First-principles data

FeNiSe2 (Pnnm, No. 58) by MACE-MPA-0 (machine-learned potential) -> formation energy per atom -0.15 eV/atom
Sc3Pd2Ag (P4/mmm, No. 123) by PBEsol -> formation energy per atom -0.69 eV/atom
RhNi3Ag2 (Amm2, No. 38) by r2SCAN -> formation energy per atom 0.28 eV/atom
Ga2AlAsSe3 (Cm, No. 8) by PBEsol -> formation energy per atom -0.55 eV/atom
MoMnCoZn (F-43m, No. 216) by RPA@PBEsol (remark: doubtful: it includes the strain energy of another functional's geometry) -> formation energy per atom 0.08 eV/atom
Ti2MnIr2PdGa2 (P-4m2, No. 115) by PET-OMat-S (machine-learned potential) -> formation energy per atom -0.68 eV/atom
Co4Pt5In (P4/mmm, No. 123) by PET-OMat-S (machine-learned potential) -> formation energy per atom -0.09 eV/atom
Cd3ZnO4 (Cmmm) by r2SCAN -> formation energy per atom -1.29 eV/atom
ScBN2 (P21/m, No. 11) by r2SCAN+rVV10 (remark: doubtful: it includes the strain energy of another functional's geometry) -> formation energy per atom -0.62 eV/atom
Nb4Ru5Cu (C2/m, No. 12) by r2SCAN+rVV10 -> formation energy per atom -0.21 eV/atom
Ga5AgSeS7 (R3m, No. 160) by r2SCAN -> formation energy per atom -0.63 eV/atom
Zn7CuO8 (P4/mmm, No. 123) by PBEsol -> formation energy per atom -1.24 eV/atom
Cd2HgMgTe4 (Cm, No. 8) by LDA -> formation energy per atom -0.37 eV/atom
CsInCdCl6 (P312) by PBEsol -> formation energy per atom -1.39 eV/atom
Ti2CoPd (P4/mmm, No. 123) by LDA (remark: doubtful: it includes the strain energy of another functional's geometry) -> formation energy per atom -0.50 eV/atom
Hf2MnCdC (P4/mmm, No. 123) by GAM (remark: doubtful: a missing or small moment may come from starting with too little spin, or none) -> formation energy per atom 0.11 eV/atom
Mo3Se2Te4 (P3m1, No. 156) by r2SCAN+D3(BJ) -> formation energy per atom -0.42 eV/atom
TiPd3Au2 (Cmmm, No. 65) by PBEsol -> formation energy per atom -0.47 eV/atom
Pd4Cd3Al (I4/mmm, No. 139) by N12 (remark: doubtful: it relaxed to a cell whose proportions differ from the given one's by over 8%) -> formation energy per atom -0.53 eV/atom
ZrWSnS6 (P3m1, No. 156) by HSE06 (remark: doubtful: it includes the strain energy of another functional's geometry) -> formation energy per atom -0.78 eV/atom
Cu6MgGe (P4/mmm, No. 123) by vdW-DF (remark: doubtful: it includes the strain energy of another functional's geometry) -> formation energy per atom 0.05 eV/atom
IrCu5 (R32, No. 155) by r2SCAN -> formation energy per atom 0.07 eV/atom
LiTlBr2Cl2 (Cm, No. 8) by rev-vdW-DF2 -> formation energy per atom -1.14 eV/atom
FeRhCo2 (P4/mmm, No. 123) by WC (remark: doubtful: it includes the strain energy of another functional's geometry) -> formation energy per atom 0.07 eV/atom